{"formula": "TiAl3", "sg": "I4/mmm", "case": "titanium-site cadmium (site 2 of 2), doped with 25% cadmium", "xc": "HSE12s", "density of states N(E) averaged over approximately EF ± 0.4 eV [states/eV per atom]": 0.375}
{"formula": "SrCuCo2F8", "sg": "Cmmm", "xc": "HISS", "calculated band gap [eV]": 4.36}
{"formula": "(110) NbRh2Al3 surface", "sg": "P4/mmm", "case": "4.2 Å thin film", "xc": "r2SCAN", "remark": "doubtful: the k-mesh, or the interpolation on it, may be too coarse", "work function [eV]": 4.46}
{"formula": "Pd3Ni3Sn2", "sg": "Pmmm", "case": "neutral antisite nickel on the palladium sublattice (next to 4 Ni, 4 Pd and 4 Sn), 32-atom host supercell", "xc": "r2SCAN", "mean outward displacement of first-shell atoms from the defect site [Å]": -0.044, "maximum host-atom displacement [Å]": 0.050}